At the r2SCAN+rVV10 level, monoclinic CsSeO2F in P21/m shows a nearest neighbours (Se–O) of 1.64 Å, a nearest neighbours (Se–F) of 1.89 Å and a nearest neighbours (Cs–O) of 3.05 Å. At the DFT (r2SCAN) level, rhombohedral FrPd2O3 in R-3m shows a volume of 19.3 Å³/atom. At the DFT (r2SCAN) level, orthorhombic La2Ni3Ga5 in Ibam shows a resistivity times mean free path along worst axis of 38.0 ×10⁻¹⁶ Ω m² and a spin polarisation of current of 0.0 %. At the DFT (r2SCAN) level, tetragonal TaNb4Zn in P4/mmm shows a nearest neighbours (Nb–Zn) of 2.78 Å, a nearest neighbours (Nb–Nb) of 2.83 Å and a nearest neighbours (Ta–Nb) of 2.88 Å. According to DFT (r2SCAN), tetragonal CaCuAl6 in P4/mmm has a reflectance (450 nm) of 66 %, a reflectance (550 nm) of 61 %, a reflectance (633 nm) of 55 % and a reflectance (650 nm) of 55 %. According to DFT (r2SCAN), tetragonal Cu4TeSeS2 in I-4 has a reflectance (450 nm) of 16 %, a reflectance (550 nm) of 73 %, a reflectance (633 nm) of 82 % and a reflectance (650 nm) of 83 %. At the DFT (r2SCAN) level, monoclinic TlBiW2O8 in C2/c shows a distance to the next valence band of 0.37 eV. At the DFT (r2SCAN) level, PmSc(BO3)2 in R-3 shows an electron density of states mass of 3.3 m_e, an effective density of conduction states at 300 K of 1.5e+20 per cm³, a distance to the next conduction band of 0.35 eV, a hole mass of 1.9 m_e, a hole density of states mass of 4.2 m_e and an effective density of valence states at 300 K of 2.2e+20 per cm³. According to hybrid DFT (HSE06), Ti2Te3 in P-31c has a sizes of the largest moments within atomic spheres (Ti) of 0.89 μB. At the r2SCAN+rVV10 level, monoclinic Ba2SnTe4 in P21/m shows a field gradient Vzz (Sn) of 2.37 ×10²¹ V/m² and a field gradient's asymmetry (Sn) of 0.11. At the DFT (r2SCAN) level, triclinic WTc2Se4 in P1 shows a mean Bader basin volume (W) of 13.8 Å³, a mean Bader basin volume (Tc) of 13.9 Å³ and a mean Bader basin volume (Se) of 27.3 Å³. At the DFT (r2SCAN) level, norsethite BaMg(CO3)2 in R-3c shows a nearest neighbours (C–O) of 1.28 Å, a nearest neighbours (Mg–O) of 2.06 Å and a nearest neighbours (Ba–O) of 2.79 Å.